Calculated properties

HSE06 gives Al(Si)-Al(Si) in 3C-silicon carbide (3C polytype, charge -1, spin 1/2, about C2v symmetry, nucleus: Si with 4 C at 1.83 to 1.89 Å, 1.83 Å from the atom with the most spin, mean of 2 alike) (remark: the isotropic part lacks core polarization) a smallest-magnitude principal value of the ²⁹Si hyperfine tensor of 22.2 MHz, a middle principal silicon-29 HFC value by magnitude of 22.9 MHz and a ²⁹Si principal hyperfine coupling constant of largest magnitude of 23.0 MHz.